YCrO4F (C2/m) was studied in HSE06, where its computed electronic band gap equals 3.78 eV.
Within HSE06+D3, PtS2 (P-3m1) is found to have a computed electronic band gap of 0.70 eV. Experimentally, it has a band gap of 0.95 eV (layer-type structure).
dmitryivanovite (monocalcium aluminate) was studied in r²SCANh, where its computed electronic band gap equals 6.14 eV.
orthorhombic lutetium(III) telluride (Fddd) was studied in HSE06, where its computed electronic band gap equals 1.23 eV.